dissociation of adsorbed Al(CH3)BrCl into Al(CH3)Cl* and Br* on Al-terminated Al3Ti(110); rev-vdW-DF2 (remark: this method missed its lab check; the top lies below the separated reactants or products); activation barrier from the adsorbed reactant 0.13 eV; energy of the transition state relative to the gas-phase reactant -1.69 eV
the reaction Si2Cl6* → SiCl2SiCl3* + Cl* on Ni/Si-terminated NiSi(111) precovered with 2.6 Si per nm², 1.16 nm² cell; RPBE//rev-vdW-DF2 (remark: the reactant is unbound in this method, so this means little); activation barrier from the adsorbed reactant 0.78 eV
RuH(PF2)(PF3)2* dissociation to Ru(PF2)(PF3)2* + H* at the (0001) surface of ruthenium; r2SCAN+rVV10//rev-vdW-DF2 (remark: the same calculation in rev-vdW-DF2 missed its lab check); activation barrier from the adsorbed reactant 0.28 eV
NH2N* dissociation to NH2* + N* at the (111) surface of iridium; optB88-vdW//rev-vdW-DF2 (remark: the same calculation in rev-vdW-DF2 missed its lab check); activation barrier from the adsorbed reactant 0.57 eV
MoI3* dissociation to MoI2* + I* at the (111) surface of molybdenum; RPBE//rev-vdW-DF2; activation barrier from the adsorbed reactant 0.35 eV
*CH3 → *CH2 + *H on the Hf/N-terminated HfN(100) facet; rev-vdW-DF2 (remark: this method missed its lab check; the program warned about an electronic state); activation barrier from the adsorbed reactant 1.55 eV
the reaction Ta((CH3)3CN)(N(CH3)2)3(NH3)* → Ta((CH3)3CN)(N(CH3)2)3* + NH3* on N-terminated ε-TaN(10-11); r2SCAN+rVV10//rev-vdW-DF2 (remark: the same calculation in rev-vdW-DF2 missed its lab check); activation barrier from the adsorbed reactant 0.34 eV
elementary step Al(CH2CHCH2)(CH3)* → Al(CH2CHCH2)* + CH3* on NiAl(110) with mixed Al/Ni termination; r2SCAN+rVV10//rev-vdW-DF2 (remark: the same calculation in rev-vdW-DF2 missed its lab check); activation barrier from the adsorbed reactant 0.65 eV
Ru–ligand bond scission in Ru(CH3C(O)CC(CH3)O)* forming Ru* and CH3C(O)CC(CH3)O* on RuAl(100) with Al termination; rev-vdW-DF2 (remark: this method missed its lab check); activation barrier from the adsorbed reactant 0.76 eV
the reaction AlH(iPr-amd)* → Al(iPr-amd)* + H* on Co(0001), iPr-amd: N,N'-diisopropylacetamidinate; r2SCAN+rVV10//rev-vdW-DF2 (remark: the same calculation in rev-vdW-DF2 missed its lab check); activation barrier from the adsorbed reactant 0.21 eV
BH2Cl* dissociation to BHCl* + H* at the (110) surface of tungsten; optB88-vdW//rev-vdW-DF2 (remark: the same calculation in rev-vdW-DF2 missed its lab check); activation barrier from the adsorbed reactant 0.49 eV; energy of the transition state relative to the gas-phase reactant -2.21 eV
the reaction CH3CH2CH2C* → CH3CH2CHC* + H* on Al/Ir-terminated IrAl(110); optB88-vdW//rev-vdW-DF2 (remark: the same calculation in rev-vdW-DF2 missed its lab check); activation barrier from the adsorbed reactant 0.69 eV